First-principles data

MgAgYTe3 (P21/m, #11), electron carriers; HSE06 with spin–orbit coupling; highest power factor over relaxation time (300 K): 4.3 ×10¹⁰ W/(m K² s); highest power factor over relaxation time (600 K): 10 ×10¹⁰ W/(m K² s); highest power factor over relaxation time (900 K): 16 ×10¹⁰ W/(m K² s)
GaZn2CuTe4 (I-42m, #121), electron carriers; HSE06 with spin–orbit coupling; highest power factor over relaxation time (with a coefficient of at least 100 microvolt per K, 300 K): 5.7 ×10¹⁰ W/(m K² s); highest power factor over relaxation time (with a coefficient of at least 100 microvolt per K, 600 K): 21 ×10¹⁰ W/(m K² s)
ε-silver vanadium oxide, electron carriers; HSE06 with spin–orbit coupling; highest power factor over relaxation time (300 K): 10 ×10¹⁰ W/(m K² s); highest power factor over relaxation time (600 K): 17 ×10¹⁰ W/(m K² s); highest power factor over relaxation time (900 K): 21 ×10¹⁰ W/(m K² s)
Ir2BaB2 (I4/mmm, #139), hole-type charge carriers; HSE06 with spin–orbit coupling; highest power factor over relaxation time (300 K): 0.18 ×10¹⁰ W/(m K² s); highest power factor over relaxation time (600 K): 1.0 ×10¹⁰ W/(m K² s); highest power factor over relaxation time (900 K): 1.5 ×10¹⁰ W/(m K² s)